SrCeZn₄ [Imm2] by r2SCAN => Ce magnetic moment 1.03 Bohr magnetons
Fe₄Zn [I4/m] by r2SCAN => Fe magnetic moment 2.82 Bohr magnetons, Zn magnetic moment -0.09 Bohr magnetons
Na2MnSc2S6 [C2/m] by r2SCAN => Mn magnetic moment 3.10 Bohr magnetons
CrP₄O₁₂ [C2/c] by r²SCAN+U => Cr magnetic moment 2.02 Bohr magnetons
LiBaMnH₆ [P6̄m2] by r2SCAN => Mn magnetic moment 2.31 Bohr magnetons, H magnetic moment -0.03 Bohr magnetons
Y2Co3Ru3B4 [P2/m] by r2SCAN => Y magnetic moment -0.03 Bohr magnetons
Cs₂TlF₆ [Fm3̄m] by r2SCAN => Tl magnetic moment 0.11 Bohr magnetons, F magnetic moment 0.15 Bohr magnetons
CsCuNiCl₆ [C2] by r²SCAN+U+rVV10 => Cu magnetic moment 0.06 Bohr magnetons, Ni magnetic moment 1.65 Bohr magnetons
CrVO4 [P21] by r²SCAN+U => Cr magnetic moment 2.36 Bohr magnetons, V magnetic moment 0.17 Bohr magnetons [lab value: CrVO4 (Cmcm): ordered moment = 2.1 μB (for Cr, 4.2 K)]
Co₄Ir [Imma] by r2SCAN => Ir magnetic moment 0.75 Bohr magnetons
Cs₂WF₆ [P3̄m1] by r²SCAN+U => W magnetic moment 0.95 Bohr magnetons, F magnetic moment 0.03 Bohr magnetons
TaFe₂B₂ [P2₁/m] by r2SCAN => Ta magnetic moment -0.07 Bohr magnetons
Na2NpGeO6 [P42/m] by r²SCAN+U => Np magnetic moment 0.85 Bohr magnetons
MoCo₅ [P6̄2m] by r2SCAN => Mo magnetic moment -0.44 Bohr magnetons
Cs2AmF6 [P-3m1] by r2SCAN => Am magnetic moment 4.49 Bohr magnetons
Ba5In2Bi [I4/mcm] by r2SCAN => In magnetic moment 0.08 Bohr magnetons
YPuI₆ [C2] by r²SCAN+rVV10 => Pu magnetic moment 4.92 Bohr magnetons
Nb₆PtSb [Pm3̄] by r2SCAN => Nb magnetic moment 0.14 Bohr magnetons, Pt magnetic moment 0.16 Bohr magnetons
V₄MnNi₁₅ [P4/mmm] by r2SCAN => Mn magnetic moment 3.75 Bohr magnetons
TlUH2Cl8 [P-1] by r²SCAN+rVV10 => U magnetic moment 1.09 Bohr magnetons
HfNiRhIr [Pmmm] by r2SCAN => Hf magnetic moment -0.03 Bohr magnetons, Ni magnetic moment 0.29 Bohr magnetons, Rh magnetic moment 0.15 Bohr magnetons, Ir magnetic moment 0.09 Bohr magnetons
Y₂Pd [I4/mmm] by r2SCAN => Y magnetic moment 0.23 Bohr magnetons, Pd magnetic moment 0.06 Bohr magnetons
MnCuAuGa [F4̄3m] by r2SCAN => Mn magnetic moment 4.01 Bohr magnetons, Au magnetic moment 0.05 Bohr magnetons, Ga magnetic moment -0.05 Bohr magnetons
UIr₂Zn₂₀ [Fd3̄m] by r2SCAN => U magnetic moment 2.34 Bohr magnetons, Ir magnetic moment -0.04 Bohr magnetons
ordered Ba₁.₅Sr₀.₅AmIrO₆ [P4̄] by r2SCAN => Am magnetic moment 4.82 Bohr magnetons, Ir magnetic moment -0.59 Bohr magnetons
La₃Y₂Ge₃ [P6₃/mcm] by r2SCAN => La magnetic moment 0.19 Bohr magnetons, Y magnetic moment 0.23 Bohr magnetons, Ge magnetic moment -0.05 Bohr magnetons
C₂₀H₄₀CoN₄O₁₂ [P1̄] by r²SCAN+rVV10 => Co magnetic moment 2.59 Bohr magnetons
NiCr3P6Te2O24 [P1] by r²SCAN+U => Ni magnetic moment -1.68 Bohr magnetons
KNpSnBr₆ [P3̄1c] by r²SCAN+rVV10 => Np magnetic moment 3.76 Bohr magnetons
La₂NiRh₄Sn₃ [P4̄m2] by r2SCAN => Ni magnetic moment 0.56 Bohr magnetons
MgFeRh₄Ga₂ [P4/mmm] by r2SCAN => Fe magnetic moment 3.40 Bohr magnetons, Rh magnetic moment 0.33 Bohr magnetons
CoPt₂ [I4/mmm] by r2SCAN => Co magnetic moment 2.25 Bohr magnetons, Pt magnetic moment 0.32 Bohr magnetons